DFT results

LAK run on Ge5Si2C (No. 156), neutral C-on-Si antisite (C(Si)) (site 1 of 2), 32-atom cell, μ_i = μ_i(pure element) (remark: doubtful: it includes the strain energy of another functional's geometry) finished: defect formation energy = 1.45 eV
PBE run on HfSnO4 (P21/c), (010) surface, 9.6 Å film (remark: doubtful: it includes the strain energy of another functional's geometry) finished: surface energy = 1.22 J/m2
PET-MAD-S 1.6 (machine-learned potential) run on D022 NbAl3 (I4/mmm), (100) surface, 3.8 Å film finished: surface energy = 2.11 J/m2
PBEsol run on willemite-II silicon nitride finished: calculated widest gap near the Fermi level = 3.956 eV, calculated gap between filled and empty levels = 3.956 eV; vs lab value: Si3N4 (amorphous): band gap 5.0 eV (approximate value)
LDA run on LaNiZn (P-62m), (10-10) surface, 12.6 Å film finished: work function = 2.96 eV
r²SCAN+D3(BJ) run on Cu-Sn compound Cu3Sn (No. 194), (0001) slab, 8.6 Å slab finished: density of states within about 0.2 eV of the Fermi level = 0.270 states/eV per atom
PBE run on Ga3InSbP3 (No. 160) (remark: doubtful: the gap is so narrow that the bands may be inverted) finished: mean electron mass = 0.06 m_e
PBE run on Pt2PBr (No. 160), ultrathin sheet, N = 2 layers finished: calculated smallest direct gap = 0.759 eV